Computed values

HSE06 hybrid DFT predicts that ordered In₀.₂₅Al₀.₇₅P₀.₅Sb₀.₅ in P3m1 has a cell volume per atom of 26.1 Å³/atom. r2SCAN+D3(BJ)-ATM gives LiLa₂CuO₂Se₂ in P4̄m2 a cell volume per atom of 18.2 Å³/atom. DFT (PBEsol) gives SiSO in I2₁2₁2₁ a Debye temperature from elastic wave velocities of 414.3 K. HSE06 hybrid DFT predicts that the Ba-Pt-Ag compound BaPt₃Ag₂ in P6/mmm has a computed VBM–CBM gap of 0.00 eV. G0W0+BSE predicts that Al₂TeSe₄ in I4/m (-2% axial strain in the [110] direction) has an index of refraction n at a wavelength of 589 nm accounting for electron-hole attraction of 3.119. r2SCAN meta-GGA predicts that HfZrZnIn in P4mm (remark: without LO-TO splitting) has a highest-frequency Γ mode without LO–TO splitting of 194 1/cm. r2SCAN meta-GGA gives ordered Hf₀.₅Zr₀.₅O₂ in Cmmm (P = 9 GPa) (remark: without LO-TO splitting) a highest-frequency Γ mode without LO–TO splitting of 841 1/cm. DFT (PBEsol) gives CaZn2Bi2 in C2/m a cell volume per atom of 26.7 Å³/atom. PBEsol+U predicts that CdHg2ZnS4 in Amm2 (remark: doubtful: the gap is so narrow that the bands may be inverted) has a reciprocal of the direction-averaged inverse hole effective mass of 0.121 m_0. WC gives ordered ScOCl₀.₅I₀.₅ in P4mm a cell volume per atom of 18.7 Å³/atom. DD-RSH-CAM gives CdBeSSe in P3m1 a computed VBM–CBM gap of 3.24 eV. r2SCAN+D4 gives NaH3N3C3O3Cl in R3m (-0.75% biaxial strain in the (0001) plane) a cell volume per atom of 13.0 Å³/atom.